Calculated properties

[r2SCAN] non-crystalline Ti42Si8N50, spin polarization not included (remark: not checked against measurements; a learned potential made the glass): density = 4.37 g/cm³, density of states at the Fermi level = 0.34 states/(eV atom)
[r2SCAN+rVV10] P21/c monoclinic phase of Hf0.5Zr0.5O2 with Al dopants on 12.5% of cation sites and Ta co-dopants on 12.5%, fully relaxed, single Hf12Zr12Al4Ta4O64 SQS: density = 7.869 g/cm³, effective polar optical phonon frequency = 342 cm^-1